Simulation summary

Task: estimate the r2SCAN+rVV10//rev-vdW-DF2 result for the step from cyclo[C(CH2CH3)(O)CCCHCH]* and O* (initial state) to cyclo[C(CH2CH3)(O)CCCCH]* and OH* (final state) on the Ru(10-15) facet (remark: not checked against measurements).
Answer: ΔE_rxn (species adsorbed separately) 0.42 eV

Task: estimate the rev-vdW-DF2 result for the reaction Mo(N(CH3)2)4* + H* → Mo(N(CH3)2)3* + HN(CH3)2* on Mo(321) (remark: this method puts whole depositions too far uphill).
Answer: ΔE_rxn (species adsorbed separately) -1.05 eV

Task: estimate the optB88-vdW//r2SCAN+rVV10 result for the reaction C4H11O2Si* + H* → C4H10 + H2O2Si* at a full inhibitor layer of butyltrihydroxysilane (bound by Si(nBu)(OH)3 + H* → SiC4H11O2* + H2O; 2.8 per nm²) on amorphous SiO2 surface bearing 4.1 OH groups per nm² (slab cell with a surface area of 1.45 nm²) (remark: r2SCAN+rVV10 missed its lab check on layers' densities and losses; one patch of a glass that a learned potential made; the slab has a lower form).
Answer: E_rxn, adsorbed final state -0.85 eV, overall reaction energy to the desorbed, non-interacting products -0.31 eV and gaseous product desorption energy 0.54 eV